Computed values

When the ordered Ga0.5Al0.5N(11-20) surface [#156] (t_film = 9.4 Å) is calculated with GGA-PBE, the electron affinity (EA) is 3.4 eV.